First-principles data

With DFT-LDA, we obtain for w-GaN:La with La at 33.3% of cation sites ((0001) film at -2% biaxial strain, one quasi-random Ga32La16N48 cell) (remark: not checked against measurements; functionals disagree widely) a thickness-extensional coupling factor squared, k_t² of 0.3 %.
Calculations on the reaction Mo((CH3)3CN)2(N(CH3)2)2* → Mo(CH3C(CH2)(CH3)N)((CH3)3CN)(N(CH3)2)2* + H* on Si-terminated tetragonal MoSi2(112) with rev-vdW-DF2 (remark: this method puts whole depositions too far uphill) yield a reaction energy relative to isolated adsorbed species, without coadsorbate interactions of -0.45 eV.
Calculations on antipolar o-Hf0.5Zr0.5O2 (Pbca) with Ge substituted at 6.25% of the cation sites (clamped to the polar phase's (111) plane at +3% biaxial strain, in its own lowest orientation, one quasi-random Hf15Zr15Ge2O64 cell) with HSE06 on r2SCAN+rVV10 geometries (remark: not checked against measurements) yield a calculated band gap (counting any defect levels) of 5.05 eV.
Calculations on the etch step (*O)3SiBr + HF(g) + H2O(g) → (*O)2SiBrF + *OH + H2O(g) (HF breaking the Si-O back bond, with H2O as the proton's relay) on α-cristobalite SiO2(101) with 4.9 single silanols per nm² (1.63 nm² cell) with HSE06-D3(BJ)//r2SCAN+rVV10 with a CCSD(T) cluster correction (remark: r2SCAN+rVV10 missed its lab check on barriers) yield an energy barrier from the adsorbed reactants to the transition state of 1.61 eV, a transition-state energy minus the sum of the isolated reactant energies of 0.42 eV and a reverse barrier from an intermediate of 0.46 eV.
With rev-vdW-DF2, we obtain for the surface reaction CH3C(C)CH2_ads → CH3C(C)CH_ads + H_ads on NiAl(110), Al/Ni termination (remark: not checked against measurements) a reaction energy relative to isolated adsorbed species, without coadsorbate interactions of 0.19 eV.
Calculations on an O atom (bonded to 2 In and 1 Ga at 1.92 to 2.11 Å) in amorphous In-Ga-O with In:Ga = 3:1 (defect-free, quenched sample 1) with r2SCAN with semicore states (remark: such values missed their lab check; a learned potential made the glass) yield a ¹⁷O quadrupolar coupling constant C_Q of 6.25 MHz.
Calculations on removal of the CH3C(O)CHC(CH2)O ligand from adsorbed Co(CH3C(O)CHC(CH2)O) on Co(0001) to form Co* + CH3C(O)CHC(CH2)O* with harmonic transition-state theory on r2SCAN+rVV10//rev-vdW-DF2 (remark: the same calculation in rev-vdW-DF2 missed its lab check on barriers) yield a log10 of the forward rate coefficient in s⁻¹ at 200 °C of 8.3, a log10 of the forward rate coefficient in s⁻¹ at 300 °C of 9.0, a log10 of the forward rate coefficient in s⁻¹ at 400 °C of 9.5 and a log10 of the reverse reaction rate per site in s⁻¹ at unit coverages and 300 °C of 12.6.
With harmonic transition-state theory on rev-vdW-DF2, we obtain for CF3C(O)2CC(CF3)O* → CF3C(O)CC(CF3)O* + O* on Rh(211) (remark: this method missed its lab check on barriers) a log10 of the forward rate coefficient in s⁻¹ at 200 °C of 9.5, a log10 of the forward rate coefficient in s⁻¹ at 300 °C of 10.2, a log10 of the forward rate coefficient in s⁻¹ at 400 °C of 10.7 and a log10 of the reverse reaction rate per site in s⁻¹ at unit coverages and 300 °C of 3.5.
With r2SCAN+rVV10, we obtain for BMe3 adsorbed on bare C54-TiSi2(001) (coverage 0.64 per nm², intact) (remark: the thin slab distorts; the surface is metastable, as it has a lower form; a bond of the surface opens) a net charge of the adsorbed species by Bader partitioning of -0.54 e and a change in surface work function due to the adsorbate of -0.13 eV.
With ωB97X-D3(BJ), we obtain for the reactant complex of the gas-phase oxidative addition Ru(dmbd)(CO)2 + SiH2Cl2 → RuH(SiHCl2)(dmbd)(CO)2 (singlet; dmbd: 2,3-dimethylbutadiene) a distance between the Si and H atoms whose bond is broken in the reaction of 1.47 Å, a Mayer bond order (MBO) of the Si–H bond cleaved during the reaction of 0.95, a Ru–Si distance (bond formed in the reaction) of 3.29 Å, a Mayer bond order of the Ru–Si bond formed in the reaction of 0.08, a Ru–H distance (bond formed in the reaction) of 3.39 Å and a Mayer bond order of the Ru–H bond formed in the reaction of 0.00.
Calculations on the product complex of the gas-phase ligand exchange InCl3 + Al(C2H5)3 → In(C2H5)Cl2 + Al(C2H5)2Cl (singlet) with PBE0-D3(BJ)//ωB97X-D3(BJ) (remark: not checked against measurements) yield a H(298 K) − ΣH(free reactants, 298 K) of -209.7 kJ mol⁻¹.
Calculations on Ca-Ta co-doped m-ZrO2 (P21/c), 3.12 cat% Ca and 6.25 cat% Ta (stress-free, one quasi-random Zr29Ta2CaO64 cell) with r²SCAN yield a mean strain-clamped static permittivity, electronic plus ionic of 20.5, a smallest principal component of the clamped static dielectric tensor of 16.7, an intermediate principal clamped static permittivity ε^S of 21.6 and a largest principal static εr at constant strain of 23.4.
With ωB97M-V/C-PCM//B3LYP-D4, we obtain for Si–N bond cleavage by aqueous HF2⁻ in the silicon nitride cluster model Si(NH2)F2-NHSiH3 (3 further explicit waters, etchant at 1 mol/L, associative path) (remark: this method missed its lab check) a G(reactant complex) − G(separated reactants) at 25 °C of 31.3 kJ mol⁻¹, a G(TS1) − G(separated reactants) for Si–F bond formation with H transfer at 25 °C of 37.9 kJ mol⁻¹, a Gibbs free energy at 25 °C of adduct intermediate Int1 referenced to the infinitely separated reactants of 1.9 kJ mol⁻¹, a free energy of the second transition state (2 hydrogen transfers) with respect to the isolated reactants at 25 °C of 35.5 kJ mol⁻¹, a second-intermediate free energy referenced to the free reactants (adduct, 25 °C) of 8.4 kJ mol⁻¹ and a free energy of the product complex with respect to the isolated reactants at 25 °C of -87.5 kJ mol⁻¹.
With HSE06 + a hydrogenic model with r2SCAN's band mass, we obtain for Ta at an interstitial site in indium(III) nitride (InN) (remark: an unsure finite-size correction; a lower state may be missing; spin-orbit coupling matters here, and is left out; less sure for a partly filled d or f shell; this method missed its lab check) a donor level (0/+1) above Ev of 0.68 eV and a donor level (0/+1) below Ec of 0.00 eV.
Calculations on an adatom of Fe on free-standing monolayer 2H-WS2 with HSE (remark: such sites, shapes and spins missed their lab check) yield a vertical height of Fe above the outermost atomic layer of the monolayer, charge state 0 of 1.51 Å and an atomic charge of Fe by Bader partitioning, total charge 0 of 0.51 e.
With DD-PBE0 on HSE06 geometries, we obtain for the complex formed by Al incorporated on the Si sublattice and O at an interstitial site in beta-silicon nitride (charge +1, spin 1, about C1 symmetry, nucleus: Al with 4 N at 1.79 to 1.95 Å and 1 O at 1.92 Å, part of the defect, 1.88 Å from the atom with the most spin) a ²⁷Al nuclear quadrupole coupling constant (NQCC) of 13.2 MHz and an atomic spin population (Voronoi partitioning) of -0.007 electrons.
Calculations on the reaction [TaO(OH)3(H2O)2] + HSO4⁻ + H⁺ ⇌ [Ta(SO4)(OH)3(H2O)2] + H2O in aqueous solution (ligand, in any protonation state: sulfate) with ωB97M-V/SMD//B3LYP-D4 with no outer waters and a literature proton hydration energy (remark: not checked against measurements, and ωB97M-V/SMD's mean absolute error on binding constants is 8.1 log units) yield a log K at 25 °C of 5.7 and a ΔrG⦵(25 °C) of -32.7 kJ mol⁻¹.
With r2SCAN+rVV10, we obtain for the reaction C2H5* → H* + C2H4(g) (β-hydride elimination; the group's β H atom goes to a surface P atom that is bonded to its site) at the two atoms of one dimer (In-C2H5 and bare P) on otherwise clean InP(001)-2×4 with mixed dimers (2.77 nm² cell) a new H-P bond length in the product of 1.42 Å.
With PBEsol + Boltzmann transport, we obtain for Al-terminated L12 Al3Sc(100) with a flat, clean surface (134 Å² surface cell) (remark: the same calculation in r2SCAN missed its lab check on pure metals) a non-specularity 1 − p of electron scattering (0 if specular) of 0.019, an excess resistivity × film thickness per surface, thick-film limit of 0.50 μΩ cm nm, a surface diffuseness 1 − p of the unrelaxed structure (0 = fully specular) of 0.024 and a surface-scattering contribution to the resistivity–thickness product per surface, thick-film limit, for fully diffuse scattering (p = 0) of 26.62 μΩ cm nm.
With HSE, we obtain for Ta incorporated on the Al sublattice in aluminum arsenide (AlAs) (with the pure elements as reservoirs) (remark: a hybrid suits this metal reservoir poorly; not checked against measurements) a formation energy ΔEf with the Fermi level at the center of the bandgap of 2.81 eV, a defect charge state q (EF at midgap) of 0.00 e, a formation energy at the VBM for charge state +2 of 1.36 eV, a formation energy at the VBM for charge state +1 of 1.79 eV and a formation energy at the VBM for charge state 0 of 2.81 eV.
With r2SCAN+rVV10, we obtain for the etch step (*Si)2(*SiCl)SiCl + H2O(g) → (*Si)2(*SiCl)Si(OH) + HCl(g) (H2O replacing Cl) on (2×1) Si(100) with one chlorine atom chemisorbed on each atom of the surface dimers (1.18 nm² cell) a newly formed Si–O bond distance in the product state of 1.64 Å.
Calculations on the Wulff shape of monoclinic (P21/c) ZrO2 (bare, built from the faces (-101), (-111), (001), (010), (011), (100), (101), (110), (111)) with r2SCAN+rVV10 (remark: not checked against measurements) yield an area share of the (-111) faces of 45 %, an area share of the (111) faces of 32 %, an area share of the (001) faces of 7 %, an area share of the (100) faces of 3 %, an area share of the (010) faces of 8 % and an area share of the (-101) faces of 2 %.
With scalar-relativistic r2SCAN, we obtain for an isolated neutral Sr–Lu atom pair (lowest electronic state found, classical scattering by the repulsive part of the potential, Sr striking Lu at rest, by laboratory energy) (remark: not checked against measurements) a Sn(E = 150 eV) of 339 eV Å², a Sn(E = 450 eV) of 641 eV Å², a Sn(E = 1501 eV) of 1200 eV Å² and a Sn(E = 4502 eV) of 2000 eV Å².
With r2SCAN+rVV10, we obtain for w-Al0.75Sc0.25N:La with La at 8.33% of cation sites ((0001) film at +1% biaxial strain, one quasi-random Al32Sc12La4N48 cell, single domain) (remark: not checked against measurements) a piezoelectric modulus e33 of 2.48 C/m2, a piezoelectric modulus e31 of -0.62 C/m2, a piezoelectric modulus e15 of -0.37 C/m2 and an e31,f of -1.96 C/m2.
Calculations on the reaction Ta((CH3)3CN)(NH2)* → Ta((CH3)3CN)(NH)* + H* on N-terminated ε-TaN(10-11) with optB88-vdW//rev-vdW-DF2 (remark: this method puts whole depositions too far uphill) yield a reaction energy relative to isolated adsorbed species, without coadsorbate interactions of -0.68 eV.
Calculations on an O atom (neighbours Ga at 1.85 Å (which has 4 O), Zn at 1.89 Å (4 O), In at 2.05 Å (5 O); 3.82 Å from the defect) at an O vacancy (charge +2; the missing O was bonded to 1 In and 2 Ga; nearest metals Ga at 1.7 Å, Ga at 2.1 Å, In at 2.8 Å, Zn at 3.0 Å and Ga at 3.4 Å) in In-Ga-Zn oxide (amorphous, 1:4:1 metal atomic ratio) with r2SCAN ΔSCF (remark: not checked against measurements; a learned potential made the glass; without the cell's charged background, about 0.2 eV higher per unit of positive charge) yield an O 1s chemical shift in binding energy, referenced to the average of all O sites in the defect-free film of -0.64 eV.
Calculations on the reaction [C5H9O2]* + MoO2Cl2 → Cl* + [C5H9O2]MoO2Cl* at a full inhibitor layer of pivalic acid (bound by tBuCOOH → C5H9O2* + ½ H2; 3.9 per nm²), less one molecule per cell, on clean TiN(100) (1.78 nm² cell) with rev-vdW-DF2//r2SCAN+rVV10 (remark: not checked against measurements; a higher saddle may lie on the way; an unconfirmed saddle; other bonds change too; the adsorbed precursor is ionized, so this holds only at about one per cell) yield an Ea from the adsorbed state of 2.24 eV.
Calculations on the reaction SiF2N(CH3)2* → N(CH3)2* + SiF2* on Si-terminated NbSi2(10-12) with optB88-vdW//rev-vdW-DF2 (remark: not checked against measurements) yield a reaction energy relative to isolated adsorbed species, without coadsorbate interactions of 0.37 eV.
With scalar-relativistic Hartree-Fock, we obtain for an isolated neutral Cl–As atom pair (lowest electronic state found, relative to the separate atoms) (remark: not checked against measurements) an interaction energy at a separation of 1.1 Å of 66.26 eV, an interaction energy at a separation of 1.2 Å of 42.94 eV, an interaction energy at a separation of 1.3 Å of 27.02 eV, an interaction energy at a separation of 1.4 Å of 16.37 eV, an interaction energy at a separation of 1.5 Å of 9.367 eV and an interaction energy at a separation of 1.6 Å of 4.835 eV.
With ωB97M-V/SMD//B3LYP-D4, we obtain for the aqueous cleavage of the Sn-O bond of Sn(OH)3-OZn(OH)(H2O)2 (a cluster model of an oxide of In, Ga, Zn or Sn, such as IGZO or ITO) by HF (3 further explicit waters, etchant at 1 mol/L, a path on which the metal first binds the new group) (remark: this method missed its lab check; includes the metal's uptake of water; the metal may hold too few waters; forms with a further bridge, which can be much lower, were left out) a G(reactant complex) − G(separated reactants) at 25 °C of -112.9 kJ mol⁻¹, a free energy of the Sn–F bond-forming transition state TS1 relative to the isolated reactants at 25 °C of -65.1 kJ mol⁻¹, a Gibbs energy change at 25 °C from the separated reactants to the first intermediate (bond uncleaved, metal bearing a new group other than water) of -136.7 kJ mol⁻¹, a free energy of the second transition state (2 hydrogen transfers) with respect to the isolated reactants at 25 °C of -74.8 kJ mol⁻¹, a ΔG(IM2) relative to isolated reactants (bond unbroken, new metal-bound group other than H₂O, T = 25 °C) of -78.7 kJ mol⁻¹ and a Gibbs energy ΔG of the Sn–O bond-breaking transition state TS3 at 25 °C referenced to infinitely separated reactants of -74.0 kJ mol⁻¹.
With transition-state theory on ωB97M-V//r2SCAN+rVV10, we obtain for the reaction O-H* + MoCp2H2 → O-MoH(C5H5)2* + H2 (MoCp2H2 = bis(cyclopentadienyl)dihydridomolybdenum) on OH-terminated amorphous Al2O3 (7.2 OH nm⁻²) (1.11 nm² cell, gas at 10 Pa) (remark: r2SCAN+rVV10 missed its lab check on sticking probabilities; one patch of a glass that a learned potential made; the slab has a lower form; with estimated vibrations) a log10 of the site-normalised net rate (s⁻¹) at 150 °C, parallel reactions not considered of -22.2, a log10 of the site-normalised net rate (s⁻¹) at 250 °C, parallel reactions not considered of -17.9, a log10 of the site-normalised net rate (s⁻¹) at 350 °C, parallel reactions not considered of -15.1 and a log10 of the site-normalised net rate (s⁻¹) at 450 °C, parallel reactions not considered of -13.1.
Calculations on an O atom (bonded to 4 In at 2.04 to 2.29 Å) in non-crystalline In2O3 (defect-free, quenched sample 1) with LAK on r2SCAN geometries (remark: such values missed their lab check; a learned potential made the glass) yield a ¹⁷O quadrupolar coupling constant C_Q of -3.66 MHz.